DFT results

beta-gallium oxide, Pb on the Ga site, charge 0, spin 1/2, on the Ga site with 6 O at a mean 2.00 Å, about Cs symmetry, nucleus: Ga with 6 O at 1.92 to 2.10 Å, 5.49 Å from the atom with the most spin, mean of 2 alike / r2SCAN on HSE06 geometries (remark: this charge is never the stable one; the isotropic part lacks core polarization; in a test radical the isotropic part was over 25% off the all-electron value) / isotropic ⁶⁹Ga hyperfine coupling a 20.3 MHz / axial ⁶⁹Ga hyperfine coupling b (A∥ = a + 2b) 0.17 MHz